HSE06 ΔSCF on r²SCAN geometries run on InGaZnO4 (amorphous, low density, 4.75 g/cm³), In atom (neighbours O at 2.03, 2.08, 2.10 and 2.44 Å; H at 1.78 Å; nearest metal Zn at 2.90 Å; 1.78 Å from the defect) at an O vacancy holding one H (charge +1; as H on metal; the missing O was bonded to 1 In, 1 Ga and 1 Zn; nearest metals Zn at 1.8 Å, Ga at 2.2 Å, In at 2.2 Å, Ga at 3.2 Å and Zn at 3.7 Å) (remark: not checked against measurements; a learned potential made the glass; without the cell's charged background, about 0.2 eV higher per unit of positive charge) finished: core-level In 3d binding-energy shift (relative to its element's mean in the defect-free film) = 0.21 eV